Computed values

formula  space group  system  functional  computed energy gap between occupied and unoccupied states [eV]
antiperovskite Sr3PbO  Pm-3m  Cl substituting for O, 1 in 7  PBE  0.000